Calculated properties

TiIrGe (space group Pnma), partner: Ru(0001), face: (0 1 0)
functional: a learned potential, on a structure that it relaxed and DFT didn't
MLIP work of adhesion W_ad with Ru(0001) (MLIP-relaxed structure, no DFT relaxation): 4.98 J m-2
ratio of work of adhesion to work of cohesion for the interface with Ru(0001) (relaxed and evaluated with a machine-learning interatomic potential, without DFT relaxation): 0.765
interface energy with Ru(0001) from a machine-learned potential (structure relaxed with that potential, not DFT): 0.90 J m-2